Mn₂OsAl₃ [P4/mmm, #123]; DFT (PBEsol); ρ_calc: 8.169 g/cc; average nearest-neighbour interatomic distance: 2.545 Å; lattice parameter along the a axis: 3.001 Å; c lattice constant: 8.598 Å; average of the 8 shortest interatomic distances from the Os site: 2.562 Å
AgLaZnIn₂ [I4̄m2, #119]; DFT (r2SCAN); ρ_calc: 7.508 g/cc; average nearest-neighbour interatomic distance: 2.881 Å; lattice parameter along the a axis: 4.595 Å; c lattice constant: 11.35 Å; average of the 4 shortest interatomic distances from the Ag site: 2.718 Å
Hg₃ZnSTe₃ [Amm2, #38]; DFT (r2SCAN); ρ_calc: 7.199 g/cc; average nearest-neighbour interatomic distance: 2.657 Å; lattice parameter along the a axis: 4.409 Å; lattice parameter b: 8.970 Å; c lattice constant: 12.62 Å; average distance from Hg to its 4 nearest neighbors: 2.777 Å
CrZrAs₂ [P3̄m1, #164]; DFT (r2SCAN); ρ_calc: 6.480 g/cc; average nearest-neighbour interatomic distance: 2.615 Å; lattice parameter along the a axis: 3.720 Å; c lattice constant: 6.265 Å; average of the 8 shortest interatomic distances from the Zr site: 2.849 Å
MoPt₂Se₄Te₂ [P3̄m1, #164]; r²SCAN+rVV10; ρ_calc: 8.598 g/cc; average nearest-neighbour interatomic distance: 2.598 Å; lattice parameter along the a axis: 3.847 Å; c lattice constant: 15.93 Å; average of the 6 shortest interatomic distances from the Mo site: 2.622 Å
CdHgZn2Se4 [I-4]; hybrid DFT (HSE06); ρ_calc: 6.069 g/cc; average nearest-neighbour interatomic distance: 2.522 Å; lattice parameter along the a axis: 5.945 Å; c lattice constant: 11.76 Å; average distance from Cd to its 4 nearest neighbors: 2.653 Å; average distance from Hg to its 4 nearest neighbors: 2.669 Å
Li₃PTe₄ [P4̄3m, #215]; DFT (r2SCAN); ρ_calc: 2.961 g/cc; average nearest-neighbour interatomic distance: 2.596 Å; lattice parameter along the a axis: 6.806 Å; mean first-shell distance at the Te site: 2.460 Å
CdTe [R3m, #160]; DFT (PBEsol); ρ_calc: 5.832 g/cc; average nearest-neighbour interatomic distance: 2.809 Å; lattice parameter along the a axis: 4.588 Å; c lattice constant: 67.47 Å; average of the 4 shortest interatomic distances from the Te site: 2.810 Å [lab value: CdTe (cubic, F-43m): density = 5.86 g/cm³]
Ti₃NbMoGe₃ [P4mm, #99]; DFT (r2SCAN); ρ_calc: 7.006 g/cc; average nearest-neighbour interatomic distance: 2.691 Å; lattice parameter along the a axis: 3.790 Å; c lattice constant: 9.081 Å; average of the 12 shortest interatomic distances from the Ge site: 2.889 Å
NaYPoTe [R-3m]; DFT (PBEsol); ρ_calc: 5.862 g/cc; average nearest-neighbour interatomic distance: 3.126 Å; lattice parameter along the a axis: 4.406 Å; c lattice constant: 45.33 Å; average of the 6 shortest interatomic distances from the Y site: 3.101 Å
Cu₃Sb [I4/mmm, #139]; DFT (r2SCAN); ρ_calc: 8.964 g/cc; average nearest-neighbour interatomic distance: 2.731 Å; lattice parameter along the a axis: 3.863 Å; c lattice constant: 7.757 Å; average of the 12 shortest interatomic distances from the Cu site: 2.735 Å
TaIr₂ [Cmcm, #63]; DFT (r2SCAN); ρ_calc: 20.41 g/cc; average nearest-neighbour interatomic distance: 2.718 Å; lattice parameter along the a axis: 8.444 Å; lattice parameter b: 4.904 Å; c lattice constant: 4.443 Å; average of the 12 shortest interatomic distances from the Ir site: 2.780 Å